Computed values

Co substituting for Sc at the Σ11 (113)[1-10] symmetric tilt grain boundary of L1₂ Al3Sc, GB solute coverage = 1.81 atoms nm⁻² / LDA (remark: the functionals differ on the solute's moment) / cobalt solute magnetic moment: 0.00 Bohr magnetons
(101)-twinned MnP-type NiSi with Si replaced by Co at the twin boundary, GB solute coverage = 0.99 atoms nm⁻² / PBEsol (remark: a lower structure may exist) / cobalt solute magnetic moment: 1.02 Bohr magnetons
Co_Ni at the Σ5(210)[001] STGB in NiAl (CsCl structure), GB solute coverage = 1.36 atoms nm⁻² / PBEsol (remark: the solute's site lies off the boundary plane; the functionals differ on the solute's moment) / cobalt solute magnetic moment: 0.00 Bohr magnetons